Within DFT-r2SCAN, CoNbB2 (Pnma, #62) is found to have a Curie Weiss temperature of 385 K.

PdTlI2Br6 (P1, #1) was studied in r2SCAN+rVV10, where its Curie Weiss temperature equals -104 K.

NiZn2SeO6 (C2/c, #15) was studied in r2SCAN+U, where its Curie Weiss temperature equals 16 K.

Within r2SCAN+U+rVV10, FeHBr4 (Cc, #9) is found to have a Curie Weiss temperature of -47 K.

Fe6O7F5 (C2, #5) was studied in DFT-r2SCAN, where its Curie Weiss temperature equals -1140 K.

Within r2SCAN+U, CrK5O4F2 (Amm2, #38) is found to have a Curie Weiss temperature of -1.5 K.

Within r2SCAN+U, Mn2BiO5 (Pbam, #55) is found to have a Curie Weiss temperature of 48 K. As measured, Mn2BiO5 (Pbam) has a Curie-Weiss temperature of -236 K (Curie-Weiss fit 350 to 1200 K, magnetic susceptibility).

CoBa2F6 (Cmce, #64) was studied in r2SCAN+U, where its Curie Weiss temperature equals -0.25 K.

BaAg2CuV2O8 (P-1) was studied in r2SCAN+U, where its Curie Weiss temperature equals -0.62 K.

MnCuKCl6 (C2, #5) was studied in r2SCAN+U+rVV10, where its Curie Weiss temperature equals 18 K.

Within DFT-r2SCAN, PtGdSbO6 (P312, #149) is found to have a Curie Weiss temperature of -0.11 K.

Within r2SCAN+U+rVV10, CsCuCoBr5 (P-1) is found to have a Curie Weiss temperature of -58 K.